DFT results

[TPSS] sodium silver bromide NaAgBr₂ in P3m1: calculated smallest direct gap = 1.907 eV
[DFT (PBE)] Al₄AsSb₃ in Cm, biaxially strained by +1.5% in the (010) plane: volume per atom = 29 Å³ per atom
[MS2] titanium vanadium tantalum carbide Ti₂VTa₂C₅ in R3̄m (remark: doubtful: it includes the strain energy of another functional's geometry): E_form = -0.7 eV per atom
[DFT (PBEsol)] ZrSn2PtSe8, sheet: cell length a = 6.567 Å, cell parameter along the b axis = 7.396 Å, nearest-neighbor distance averaged over all atoms = 2.589 Å, thickness between the outermost atoms = 3.229 Å, shortest Sn–neighbor distance in the first coordination shell = 2.692 Å, longest Sn bond length in the first coordination shell = 2.700 Å
[RPBE] rutile SnO2 in P42/mnm, -3% biaxial strain in the (001) plane: E(ε) − E(0) = 19.92 meV atom⁻¹, direction-averaged in-plane stress σ_ip (positive for tension) = -8.326 GPa
[DFT (PBEsol)] magnesium zinc cadmium fluoride MgZnCd₂F₈ in Immm: calculated band-gap energy = 3.3 eV
[BLYP] tantalum niobium germanide Ta₂NbGe₆ in C222 (remark: doubtful: it includes the strain energy of another functional's geometry): E_form = 0.1 eV per atom
[DFT (PBEsol)] lithium silver chloride Li₅AgCl₆ in P3̄m1, uniaxial [11̄00] strain of -4.5%, laterally clamped: E(ε) − E(0) = 7.341 meV atom⁻¹, uniaxial stress σ (positive in tension) = -3.199 GPa
[PET-OMAD-S (machine-learned potential)] SrInBi intermetallic in P6₃/mmc (remark: without LO-TO splitting): top zone-centre optical mode = 139 cm⁻¹
[PW91] Li2VSe2 in Fmm2, +2% biaxial strain in the (001) plane: net magnetization = 0.6 μB/atom
[DFT (PBE)] monoclinic NbAlO₄, biaxially strained by +4.5% in the (100) plane (remark: doubtful): reciprocal of the direction-averaged inverse hole effective mass = 3.778 m_0
[DFT (PBE)] potassium lithium niobium oxide KLiNb₂O₆ in R3m, biaxially strained by -1.6% in the (0001) plane: E(ε) − E(0) = 3.394 meV atom⁻¹, direction-averaged in-plane stress σ_ip (positive for tension) = -2.005 GPa
[PET-OMat-S (machine-learned potential)] FeIn2S4 in Fd-3m, +3.6% uniaxial strain along [001]: E(ε) − E(0) = 5.112 meV atom⁻¹, uniaxial stress σ (positive in tension) = 2.144 GPa
[DFT (r2SCAN)] O3-type CrNaO₂, cell parameters taken from NaMoO₂: nearest-neighbor distance averaged over all atoms = 2.105 Å, average distance from the Cr site to its 6 nearest neighbors = 1.991 Å
[DFT (r2SCAN)] AlTi₂C MAX phase in P6₃/mmc: ρ = 4.031 g/cm^3, nearest-neighbor distance averaged over all atoms = 2.300 Å, cell length a = 3.058 Å, cell parameter along the c axis = 13.71 Å, average distance from the Ti site to its 3 nearest neighbors = 2.106 Å; vs observed: density = 4.1 g/cm³ (211 MAX phase), a = 3.06, c = 13.62 Å (H phase, Cr2AlC type)
[HSEsol] barium scandium niobium oxide Ba₂ScNbO₆ in P4/mmm, under 7.5 GPa: calculated band-gap energy = 1.7 eV